Calculated properties

Y2SeI2 [P-3m1], wavelength: 440, thickness: 10 by r2SCAN+rVV10 => CIELAB chroma 12, flat-surface solar absorptance 55 %, visible light transmittance of a film 10 nm thick 54 %, hyperbolic bandwidth 1.09 eV, reflectivity difference ΔR between polarisations at λ = 440 nm 47 points